interstitial H in amorphous In-Ga oxide (In:Ga = 1:2) (180-atom sample no. 1) was studied in DD-PBE0 + transition-state theory with r2SCAN prefactors (remark: a learned potential made the glass; the activation energy is too high, to judge by measurements; the highest saddle's energy is only estimated), where its E$_{a}$(D) of the defect (q = +1, 100–400 °C) equals 1.46 eV and its base-10 logarithm of the diffusivity prefactor D$_{0}$ in cm²/s in the +1 charge state, 100–400 °C equals -1.1.
Within transition-state theory on HSE06-D3(BJ)//r2SCAN+rVV10, the reaction O-H* + Ru(PhEt)(Et-chd) → O-Ru(PhEt)(Et-chd·H)* (Ru(PhEt)(Et-chd) = (1-ethyl-1,4-cyclohexadiene)(ethylbenzene)ruthenium) at a full inhibitor layer of acetic acid (bound by AcOH + OH* → C2H3O2* + H2O; 3.4 per nm²), less one molecule per cell, on amorphous SiO$_{2}$ surface bearing 4.1 OH groups per nm² (1.45 nm² supercell, gas pressure 10 Pa) (remark: not checked against measurements; a spectator ligand has slipped on or left its metal; an unconfirmed saddle; crowded by its periodic images; one patch of a glass that a learned potential made; the product can fall back, so it assumes a further step that takes 1 s; the slab has a lower form; with estimated vibrations) is found to have a base-10 logarithm of the per-site net rate in s⁻¹ at 150 °C, assuming no competing reactions of -21.2, a base-10 logarithm of the per-site net rate in s⁻¹ at 250 °C, assuming no competing reactions of -20.3 and a base-10 logarithm of the per-site net rate in s⁻¹ at 350 °C, assuming no competing reactions of -19.7.